Relaxed structures from a DFT study of Ge on B's site at the As core of the 90° Shockley partial in BAs (F-43m)

They can include metastable forms and reference structures, such as a clean host or a free molecule. Learned potentials proposed many of the starting structures, and made any amorphous part.

The defect in the dipole's cell (As288B287Ge), relaxed in r2SCAN:
576
Lattice="16.5858 -16.6472 0.0114 18.557 16.6472 -0.0169 0 0 13.5337" pbc="T T T"
As 17.334 -14.202 0.027
B 19.246 -13.497 0.025
As 13.3 -11.423 0.016
As 19.153 -11.426 0.016
B 15.249 -10.728 0.017
B 21.068 -10.712 0.009
As 9.285 -8.669 0.012
As 21.029 -8.663 0.005
As 15.206 -8.646 0.012
B 17.16 -7.964 0.01
As 17.171 -5.887 0.009
B 24.895 -5.32 0.005
B 7.257 -5.169 0.009
B 13.261 -5.169 0.006
B 19.129 -5.207 0.005
As 24.9 -3.304 0.009
As 30.617 -3.187 0.013
As 7.19 -3.077 0.003
As 13.336 -3.082 0.006
As 19.205 -3.133 0.005
B 26.807 -2.61 0.014
B 21.166 -2.459 -0.001
B 3.217 -2.429 0.027
B 15.347 -2.412 0.007
As 32.333 -0.359 0.008
As 15.563 -0.336 0.019
B 30.366 0.337 -0.004
B 0.997 0.357 0.04
B 17.543 0.351 0.002
As 23.744 2.317 -0.003
As 17.791 2.424 0.007
As 30.014 2.418 0.009
As 6.494 2.488 0.006
As 12.064 2.556 0.02
B 19.783 3.114 0.005
B 31.956 3.144 0.008
B 14 3.181 0.006
As 25.858 5.127 -0.003
As 14.077 5.233 0.004
As 19.893 5.19 0.004
B 16.021 5.907 0.002
B 21.878 5.868 0.007
B 27.857 5.859 0
As 16.052 7.97 0.004
As 21.909 7.956 0.005
B 12.186 8.651 0.007
B 17.994 8.663 0.002
B 23.878 8.651 0.007
As 12.168 10.697 0.017
As 17.974 10.736 0.003
As 23.86 10.75 0.003
B 14.09 11.4 0.003
B 19.914 11.433 0.003
As 19.837 13.511 0.006
B 15.928 14.193 0.004
As 2.995 -0.337 0.069
B 6.745 0.394 0.079
B 11.601 0.572 0.293
B 9.949 0.567 0.991
As 9.327 2.543 1.525
B 10.279 -5.121 1.649
As 10.301 -3.003 1.589
B 7.365 5.966 1.641
As 14.42 -14.202 1.717
B 16.345 -13.495 1.718
As 16.242 -11.423 1.71
As 22.041 -11.398 1.692
B 12.3 -10.726 1.709
B 18.175 -10.732 1.707
As 18.131 -8.663 1.702
As 23.929 -8.65 1.674
As 12.258 -8.636 1.699
B 8.293 -7.961 1.707
B 20.067 -7.975 1.698
B 25.876 -8.001 1.691
B 14.224 -7.947 1.706
As 25.864 -5.973 1.696
As 14.232 -5.859 1.705
As 20.073 -5.917 1.697
As 8.29 -5.836 1.696
B 22.011 -5.252 1.69
B 27.786 -5.264 1.724
B 16.209 -5.187 1.703
As 22.065 -3.2 1.689
As 27.751 -3.206 1.735
As 4.244 -3.103 1.719
As 16.285 -3.108 1.707
B 23.991 -2.564 1.69
B 29.667 -2.522 1.718
B 6.2 -2.365 1.729
B 12.38 -2.35 1.681
B 18.268 -2.427 1.699
As 24.184 -0.525 1.66
As 29.603 -0.456 1.723
As 18.448 -0.35 1.701
B 20.429 0.334 1.679
B 14.686 0.367 1.724
B 33.248 0.357 1.703
As 14.898 2.444 1.699
As 20.737 2.402 1.692
As 3.644 2.455 1.71
As 26.938 2.547 1.727
B 16.861 3.127 1.699
B 22.786 3.063 1.689
B 28.981 3.127 1.705
B 5.523 3.194 1.688
B 11.179 3.307 1.681
As 16.966 5.201 1.695
As 22.863 5.155 1.694
As 28.897 5.208 1.697
As 11.205 5.312 1.688
B 24.867 5.822 1.705
B 13.142 5.941 1.692
B 18.93 5.891 1.694
As 24.882 7.949 1.697
As 13.156 7.981 1.695
As 18.967 7.968 1.694
B 15.088 8.665 1.693
B 20.927 8.66 1.694
As 15.067 10.723 1.694
As 20.91 10.746 1.695
B 16.991 11.427 1.694
B 22.865 11.455 1.695
As 16.916 13.498 1.693
B 18.831 14.204 1.695
As 18.627 16.297 1.701
As 12.723 -0.279 1.765
Ge 27.317 0.231 1.849
B 3.97 0.376 1.772
As 6.035 -0.266 1.868
As 9.844 -0.234 3.026
B 8.353 3.277 3.248
B 9.4 -2.297 3.29
B 23.29 0.26 3.317
As 8.332 5.3 3.311
As 17.339 -14.2 3.411
B 19.249 -13.491 3.41
As 13.306 -11.423 3.403
As 19.154 -11.424 3.399
B 15.253 -10.728 3.403
B 21.073 -10.723 3.391
As 9.284 -8.669 3.4
As 21.033 -8.668 3.388
As 15.209 -8.648 3.397
B 17.162 -7.965 3.395
B 22.964 -7.989 3.374
B 11.256 -7.941 3.387
As 22.958 -5.953 3.38
As 17.174 -5.889 3.393
As 11.256 -5.825 3.37
B 24.9 -5.328 3.387
B 13.249 -5.153 3.398
B 19.131 -5.207 3.389
B 7.308 -5.109 3.397
As 24.894 -3.314 3.38
As 30.635 -3.193 3.404
As 13.303 -3.058 3.406
As 19.206 -3.134 3.388
As 7.296 -2.972 3.393
B 21.166 -2.46 3.379
B 3.201 -2.433 3.403
B 15.33 -2.404 3.404
As 21.328 -0.382 3.364
As 32.37 -0.357 3.411
As 2.978 -0.339 3.419
As 15.538 -0.329 3.442
B 30.415 0.341 3.4
B 1.004 0.359 3.402
B 11.785 0.398 3.441
B 17.538 0.353 3.413
As 23.741 2.323 3.383
As 17.793 2.426 3.392
As 30.025 2.419 3.397
As 12.027 2.485 3.369
As 6.471 2.557 3.395
B 13.975 3.145 3.387
B 19.788 3.114 3.383
B 31.965 3.146 3.393
As 25.859 5.127 3.423
As 14.065 5.213 3.382
As 19.896 5.193 3.384
B 16.013 5.894 3.384
B 21.884 5.874 3.381
B 27.859 5.857 3.395
B 10.253 5.97 3.372
As 10.251 7.995 3.38
As 16.047 7.961 3.383
As 21.917 7.968 3.383
B 12.19 8.655 3.384
B 17.991 8.657 3.385
B 23.893 8.67 3.385
As 12.177 10.696 3.392
As 17.971 10.731 3.384
As 23.887 10.783 3.382
B 14.099 11.396 3.39
B 19.91 11.428 3.385
As 19.83 13.505 3.385
B 15.943 14.192 3.389
B 26.798 -2.615 3.489
B 25.865 2.99 3.451
B 6.924 0.562 3.694
As 26.479 -0.638 3.884
B 8.568 0.557 4.402
As 24.152 -0.558 4.946
As 9.191 2.523 4.926
As 10.288 -3.002 5.04
B 7.373 5.954 5.028
As 14.421 -14.207 5.107
B 16.346 -13.498 5.105
As 16.243 -11.424 5.097
As 22.039 -11.389 5.091
B 12.291 -10.74 5.092
B 18.177 -10.731 5.093
As 18.133 -8.66 5.088
As 23.934 -8.654 5.061
As 12.254 -8.646 5.081
B 8.29 -7.962 5.09
B 14.221 -7.954 5.087
B 20.072 -7.972 5.081
B 25.873 -7.989 5.082
As 25.868 -5.96 5.087
As 14.233 -5.867 5.084
As 20.078 -5.912 5.081
As 8.288 -5.841 5.086
B 27.808 -5.312 5.109
B 16.211 -5.191 5.084
B 22.022 -5.246 5.073
B 10.272 -5.121 5.066
As 27.796 -3.285 5.132
As 22.065 -3.196 5.073
As 4.224 -3.121 5.087
As 16.294 -3.114 5.086
B 24.007 -2.579 5.068
B 29.663 -2.504 5.084
B 6.159 -2.368 5.083
B 18.278 -2.427 5.081
B 12.331 -2.345 5.119
As 18.475 -0.351 5.089
As 29.521 -0.406 5.066
B 20.452 0.338 5.066
B 3.85 0.372 5.127
B 14.566 0.374 5.146
B 33.288 0.356 5.093
As 27.012 2.331 5.147
As 14.883 2.444 5.088
As 20.736 2.409 5.072
As 3.641 2.462 5.093
B 16.856 3.124 5.081
B 22.769 3.079 5.06
B 28.976 3.092 5.1
B 5.527 3.214 5.092
B 11.129 3.179 5.056
As 11.177 5.238 5.058
As 16.964 5.2 5.078
As 22.856 5.168 5.072
As 28.889 5.181 5.085
B 13.122 5.906 5.071
B 18.93 5.887 5.076
B 24.852 5.855 5.089
As 13.146 7.958 5.073
As 18.966 7.965 5.076
As 24.875 7.964 5.079
B 15.085 8.644 5.074
B 20.925 8.654 5.076
As 15.071 10.701 5.073
As 20.906 10.738 5.075
B 16.994 11.418 5.077
B 22.858 11.442 5.074
As 16.927 13.491 5.077
B 18.844 14.201 5.082
As 18.667 16.299 5.091
As 5.8 -0.285 5.174
As 12.49 -0.255 5.241
B 27.564 0.281 5.317
As 8.674 -0.265 6.406
B 9.134 -2.327 6.665
As 21.395 -0.38 6.732
B 23.43 0.3 6.71
B 30.422 0.297 6.749
As 23.748 2.364 6.737
B 8.349 3.256 6.659
As 8.323 5.283 6.714
B 10.251 5.946 6.747
As 17.343 -14.201 6.8
B 19.252 -13.492 6.796
As 13.293 -11.437 6.787
As 19.159 -11.42 6.785
B 15.244 -10.733 6.787
B 21.075 -10.702 6.778
As 9.282 -8.676 6.782
As 15.203 -8.651 6.781
As 21.041 -8.648 6.773
B 11.255 -7.959 6.768
B 17.16 -7.964 6.779
B 22.977 -7.964 6.756
As 11.268 -5.85 6.75
As 17.173 -5.887 6.778
As 22.983 -5.916 6.765
B 24.929 -5.261 6.776
B 7.256 -5.168 6.776
B 13.258 -5.171 6.774
B 19.135 -5.203 6.773
As 24.959 -3.208 6.785
As 30.642 -3.219 6.763
As 7.189 -3.076 6.771
As 13.335 -3.083 6.775
As 19.212 -3.129 6.774
B 26.908 -2.591 6.844
B 21.182 -2.452 6.765
B 3.219 -2.43 6.796
B 15.346 -2.412 6.775
As 32.37 -0.372 6.77
As 3.004 -0.337 6.845
As 15.565 -0.336 6.789
B 1.016 0.357 6.82
B 6.743 0.394 6.847
B 17.55 0.352 6.773
As 17.794 2.425 6.772
As 30.011 2.374 6.79
As 6.494 2.488 6.774
As 12.064 2.555 6.787
B 25.828 3.013 6.774
B 19.789 3.113 6.767
B 31.951 3.131 6.785
B 13.999 3.182 6.771
As 25.852 5.131 6.768
As 14.078 5.233 6.769
As 19.893 5.19 6.769
B 27.844 5.847 6.769
B 16.021 5.907 6.769
B 21.879 5.866 6.768
As 10.251 7.976 6.753
As 16.053 7.969 6.769
As 21.908 7.956 6.769
B 12.193 8.632 6.769
B 17.996 8.661 6.769
B 23.876 8.653 6.772
As 12.184 10.666 6.78
As 17.976 10.733 6.77
As 23.859 10.751 6.769
B 14.104 11.376 6.76
B 19.916 11.43 6.771
As 19.84 13.508 6.775
B 15.945 14.181 6.765
As 27.229 -0.592 7.13
B 11.6 0.572 7.06
B 9.948 0.566 7.758
As 29.485 -0.554 8.347
As 9.327 2.541 8.292
As 23.93 -8.65 8.441
B 10.277 -5.121 8.415
As 10.3 -3.003 8.356
B 12.379 -2.35 8.448
As 24.219 -0.409 8.44
B 20.473 0.337 8.446
B 11.179 3.305 8.448
B 7.366 5.966 8.407
As 14.419 -14.212 8.486
B 16.344 -13.498 8.486
As 16.242 -11.425 8.477
As 22.043 -11.397 8.459
B 12.259 -10.779 8.474
B 18.177 -10.729 8.474
As 12.236 -8.667 8.466
As 18.137 -8.656 8.469
B 8.29 -7.961 8.473
B 14.21 -7.965 8.472
B 20.077 -7.961 8.465
B 25.873 -8.004 8.455
As 25.868 -5.975 8.462
As 14.225 -5.87 8.472
As 20.09 -5.896 8.464
As 8.289 -5.836 8.463
B 27.806 -5.337 8.494
B 16.205 -5.192 8.47
B 22.038 -5.218 8.457
As 27.804 -3.319 8.526
As 22.104 -3.151 8.459
As 4.244 -3.104 8.489
As 16.285 -3.111 8.473
B 29.7 -2.583 8.463
B 24.057 -2.492 8.469
B 6.2 -2.365 8.498
B 18.273 -2.427 8.466
As 18.47 -0.352 8.463
As 12.723 -0.279 8.531
B 33.242 0.348 8.471
B 3.974 0.376 8.545
B 14.685 0.369 8.49
As 26.738 2.312 8.506
As 14.899 2.446 8.466
As 20.744 2.407 8.456
As 3.647 2.455 8.479
B 28.878 2.979 8.468
B 16.863 3.128 8.465
B 22.784 3.069 8.458
B 5.524 3.195 8.456
As 28.833 5.119 8.46
As 16.966 5.202 8.462
As 22.861 5.161 8.46
As 11.206 5.308 8.454
B 24.862 5.833 8.471
B 13.144 5.935 8.459
B 18.931 5.889 8.461
As 13.16 7.971 8.463
As 18.967 7.967 8.462
As 24.878 7.954 8.463
B 15.09 8.66 8.462
B 20.927 8.657 8.462
As 15.07 10.717 8.464
As 20.91 10.743 8.464
B 16.993 11.421 8.462
B 22.864 11.454 8.463
As 16.917 13.49 8.462
B 18.831 14.2 8.465
As 18.626 16.293 8.476
As 6.037 -0.266 8.639
B 26.182 0.285 8.594
As 9.844 -0.234 9.792
B 8.353 3.275 10.014
B 22.967 -7.981 10.138
As 22.966 -5.94 10.147
As 11.254 -5.83 10.134
B 24.906 -5.31 10.147
B 21.176 -2.448 10.149
B 9.4 -2.296 10.057
As 32.284 -0.377 10.131
B 23.327 0.288 10.14
B 30.256 0.304 10.13
As 29.977 2.381 10.146
As 12.027 2.485 10.136
B 31.934 3.121 10.147
As 8.332 5.297 10.077
B 10.253 5.966 10.137
As 10.25 7.989 10.145
As 17.339 -14.202 10.177
B 19.249 -13.491 10.177
As 13.286 -11.445 10.164
As 19.155 -11.424 10.165
B 15.24 -10.74 10.165
B 21.074 -10.721 10.157
As 9.28 -8.679 10.161
As 15.202 -8.657 10.161
As 21.036 -8.664 10.154
B 17.159 -7.967 10.159
B 11.249 -7.949 10.151
As 17.174 -5.89 10.158
B 13.247 -5.156 10.163
B 19.133 -5.203 10.154
B 7.307 -5.109 10.164
As 24.925 -3.285 10.154
As 30.629 -3.2 10.183
As 13.302 -3.06 10.171
As 19.213 -3.129 10.153
As 7.296 -2.973 10.16
B 26.839 -2.607 10.201
B 3.198 -2.434 10.172
B 15.329 -2.405 10.168
As 21.356 -0.372 10.151
As 2.974 -0.341 10.19
As 15.541 -0.33 10.203
B 0.996 0.357 10.172
B 11.785 0.398 10.207
B 17.544 0.353 10.173
As 17.796 2.426 10.157
As 23.721 2.351 10.179
As 6.472 2.556 10.162
B 25.816 3.011 10.211
B 13.976 3.146 10.155
B 19.792 3.112 10.153
As 25.846 5.127 10.182
As 14.065 5.213 10.152
As 19.897 5.192 10.152
B 27.841 5.843 10.156
B 16.014 5.895 10.154
B 21.885 5.87 10.154
As 16.046 7.963 10.154
As 21.917 7.966 10.152
B 12.195 8.635 10.157
B 17.99 8.656 10.154
B 23.892 8.67 10.153
As 12.183 10.665 10.17
As 17.969 10.73 10.155
As 23.887 10.783 10.15
B 14.096 11.39 10.162
B 19.908 11.426 10.154
As 19.827 13.503 10.154
B 15.933 14.185 10.153
As 26.587 -0.595 10.36
B 6.926 0.561 10.461
B 8.569 0.556 11.169
As 9.192 2.523 11.693
As 23.931 -8.658 11.825
As 12.253 -8.647 11.844
B 20.069 -7.975 11.846
B 25.87 -7.995 11.842
As 25.86 -5.97 11.847
As 14.233 -5.868 11.848
As 20.076 -5.913 11.845
B 16.21 -5.192 11.848
B 22.017 -5.246 11.838
B 10.272 -5.122 11.831
As 22.067 -3.192 11.84
As 16.294 -3.114 11.849
As 10.288 -3.002 11.806
B 24.006 -2.584 11.84
B 18.276 -2.427 11.845
As 24.205 -0.553 11.799
As 18.471 -0.351 11.85
B 20.441 0.337 11.839
B 33.218 0.353 11.838
As 20.732 2.407 11.85
B 16.857 3.123 11.847
B 28.96 3.096 11.848
B 11.13 3.179 11.823
As 11.177 5.239 11.826
As 16.965 5.199 11.846
As 28.884 5.182 11.843
B 13.122 5.906 11.844
B 18.93 5.886 11.844
B 7.371 5.951 11.793
As 13.144 7.958 11.849
As 18.966 7.964 11.844
As 24.875 7.962 11.848
B 15.082 8.649 11.847
B 20.925 8.653 11.845
As 20.906 10.737 11.843
B 16.988 11.423 11.846
B 22.858 11.441 11.842
As 16.915 13.498 11.848
B 18.834 14.202 11.847
As 18.629 16.295 11.844
As 14.403 -14.209 11.86
B 16.336 -13.503 11.865
As 16.237 -11.428 11.859
As 22.038 -11.391 11.856
B 12.286 -10.742 11.853
B 18.173 -10.735 11.856
As 18.13 -8.663 11.852
B 8.29 -7.963 11.853
B 14.22 -7.955 11.851
As 8.289 -5.842 11.851
B 27.797 -5.308 11.863
As 27.769 -3.28 11.88
As 4.224 -3.122 11.855
B 29.634 -2.497 11.864
B 6.159 -2.369 11.85
B 12.332 -2.345 11.884
As 29.437 -0.41 11.862
As 5.8 -0.286 11.941
B 27.508 0.289 11.883
B 3.85 0.372 11.892
B 14.568 0.374 11.909
As 26.997 2.336 11.863
As 14.883 2.443 11.855
As 3.64 2.46 11.858
B 22.763 3.077 11.859
B 5.526 3.212 11.858
As 22.855 5.166 11.851
B 24.851 5.854 11.853
As 15.064 10.709 11.85
As 12.491 -0.255 12.006
As 8.675 -0.265 13.172
B 9.136 -2.327 13.432
As 26.462 -0.603 13.396
B 8.349 3.257 13.425
B 11.26 -7.953 13.533
B 22.962 -7.986 13.52
As 22.956 -5.95 13.529
As 11.27 -5.847 13.515
As 21.352 -0.382 13.518
B 23.33 0.249 13.511
B 25.856 2.991 13.524
As 8.323 5.285 13.481
B 10.251 5.949 13.514
As 10.249 7.981 13.52
